Computed values

| formula | space group | case | functional | result |
|---|---|---|---|---|
| Na3AsS2Se2 | P21, No. 4 | - | PET-OMAD-S (machine-learned potential) | GH 9.78 GPa; Hill Young's modulus EH 25.85 GPa; maximum zone-centre vibrational frequency of the computational cell 397.6 cm-1 |
| ZnInGaTe4 | C2, No. 5 | - | HSEsol | calculated VBM–CBM gap 1.67 eV |
| HfZrNbN3 | Imm2, No. 44 | Vac_Nb⁰, 30-atom cell, from the pure elements | r²SCAN | defect formation energy 0.54 eV |
| Ta3AlC2 | P63/mmc, No. 194 | Cd_Al, 25% Cd | PBEsol | average DOS within approximately ±0.4 eV of the Fermi level 0.282 states/eV per atom |